When the initial uptake of RuO4 after the inhibitor butylphosphonic acid (100 Pa; a full layer wherever it stays) on clean ruthenium (0001) versus OH-terminated amorphous SiO₂ (4.1 OH/nm²) (precursor at 10 Pa) is calculated with transition-state theory on r2SCAN+rVV10 (no better than guessing on published processes) (remark: this method missed its lab check on sticking probabilities; first steps on ideal surfaces, not a film's selectivity; one patch of a glass that a learned potential made; the limits are for a further step that takes 1 s or no time; the slab has a lower form; this approach missed its lab check on selectivity; uptake on Ru(0001) may be too low), the lower limit of the common logarithm of the Ru(0001)-to-SiO₂ uptake-rate ratio at 150 °C is 2.7 and the upper bound for the uptake rate on Ru(0001) relative to that on SiO₂, as log10, at 150 °C is 10.0.